Simulation summary

[DFT-HSE06] intermetallic TaMnPd6 in No. 123, at 10 GPa: net magnetic moment = 0.59 μB per atom
[DFT-r2SCAN] Al5InP3Sb3 in No. 156: volume = 25.6 Å³ per atom